First-principles data

- baddeleyite-type HfO2, W interstitial (W_i), charge +1, spin 1/2, about C1 symmetry, nucleus: W with 6 O at 2.09 to 2.21 Å and 4 Hf at 2.59 to 2.84 Å, part of the defect and with the most spin: HSE (remark: transition-metal guests' couplings missed their lab check; much of the isotropic part may be the PAW potential's error; the PAW potential made test molecules' isotropic parts too large; the orbital term is left out, and may be large; the isotropic part lacks core polarization; in a test radical the isotropic part was over 25% off the all-electron value) ¹⁸³W A-tensor principal component with the smallest absolute value 221 MHz, tungsten-183 principal hyperfine parameter (middle by magnitude) 239 MHz, ¹⁸³W principal hyperfine coupling constant of largest magnitude 270 MHz